First-principles data

According to PBE+D3(BJ), GaAlCl6 (C2) (remark: doubtful) has a conduction-band effective mass of 1.02 m_0.

According to DFT (LDA), a neutral Zn vacancy (site 1 of 2) in MgCdZn4O6 (R3) (24-atom cell) (remark: doubtful: the moment doesn't fit the electron count, so bands are partly filled on this k-mesh) has a net spin magnetization integrated over the cell of 1.286 μ_B and a highest spin moment of any atom of 0.266 μ_B.

At the DFT-PBEsol level, Ni3AgAl6 (P-3m1) shows a formation energy per atom of -0.45 eV atom⁻¹.

At the GFN1-xTB (tight binding) level, a neutral C vacancy in GeSi4C (Imm2) (30-atom cell) shows a D(E) averaged from about 0.4 eV below to about 0.4 eV above EF of 0.217 states/eV per atom.

According to PBE+D3(BJ), V_S[0] (site 1 of 4) in MoW3S8 (P-6m2) (48-atom host supercell) has a mean outward displacement of first-shell atoms from the defect site of -0.046 Å and a maximum atomic displacement in the host lattice of 0.051 Å.

At the DFT-PBE level, the (001) surface of B20 NiSi (P213) (film thickness 4.5 Å) shows a D(E) averaged from about 0.2 eV below to about 0.2 eV above EF of 0.417 states/eV per atom.

At the PET-OMat-S (machine-learned potential) level, Bi_Mo in MoTaSe4 (P-6m2) (1/4 substitution) (remark: doubtful: it includes the strain energy of another functional's geometry) shows a substitutional energy of 4.06 eV.

According to DFT (LDA), the (110) surface of NaC (I41/acd) (11.9 Å film) has an ionization potential of 5.13 eV.